First-principles data

* manganese hafnium nitride MnHf4N5 (space group I4/m): DFT (r2SCAN) (remark: metallic, and in good metals electrons carry most of the heat) bulk-to-shear modulus ratio 1.59, longitudinal speed of sound 6.27 km/s, shear sound velocity 3.67 km/s, mean acoustic wave velocity 4.07 km/s, θ_Debye 537 K, minimal lattice thermal conductivity (k_min) 1.5 W m-1 K-1
* Sr2Pt2Ga3Sn intermetallic (space group Cm): DFT (r2SCAN) (remark: metallic, and in good metals electrons carry most of the heat) bulk-to-shear modulus ratio 2.02, longitudinal speed of sound 3.56 km/s, shear sound velocity 1.95 km/s, mean acoustic wave velocity 2.17 km/s, θ_Debye 229 K, minimal lattice thermal conductivity (k_min) 0.52 W m-1 K-1
* cadmium indium selenide CdIn2Se4 (space group I-42m): r²SCAN+rVV10 bulk-to-shear modulus ratio 2.17, longitudinal speed of sound 3.22 km/s, shear sound velocity 1.72 km/s, mean acoustic wave velocity 1.92 km/s, θ_Debye 188 K, minimal lattice thermal conductivity (k_min) 0.40 W m-1 K-1
* CrV2S6 (space group P2/c): r²SCAN+rVV10 bulk-to-shear modulus ratio 1.64, longitudinal speed of sound 4.32 km/s, shear sound velocity 2.51 km/s, mean acoustic wave velocity 2.78 km/s, θ_Debye 315 K, minimal lattice thermal conductivity (k_min) 0.75 W m-1 K-1